DFT results

formula, case, theory, remark, "ALD window lower temperature limit, 50–400 °C scan [°C]"
"thermal ALD of Ru on Ru(0001) from RuCp2, then O2, then H2", "doses: 10 Pa for 2 s then 100 Pa for 10 s then 100 Pa for 10 s, with 5 s purges", a mean-field microkinetic model on optB88-vdW//rev-vdW-DF2 (worse than guessing on published processes), "this model missed its lab check; the model has no sink for the precursor's carbon, so any that stays limits growth", 250
"Mo growth on Mo(110) by thermal ALD, half-cycle A: MoCl₅, half-cycle B: Si₂H₆", "doses: 10 Pa for 2 s then 100 Pa for 10 s, with 5 s purges", a mean-field microkinetic model on optB88-vdW//rev-vdW-DF2 (worse than guessing on published processes), "this model missed its lab check; some by-products' volatility is assumed; the window has gaps; near this end, may be a numerical spike; near this end, the outcome rests on a by-product's vapour pressure, which is very unsure", 75
"Rh growth on Rh(111) by thermal ALD, half-cycle A: Rh(CH₂CHCH₂)₃, half-cycle B: O₃", "doses: 10 Pa for 2 s then 100 Pa for 10 s, with 5 s purges", a mean-field microkinetic model on optB88-vdW//rev-vdW-DF2 (worse than guessing on published processes), "this model missed its lab check; depends on steps whose barriers are unknown; the model has no sink for the precursor's carbon, so any that stays limits growth", 175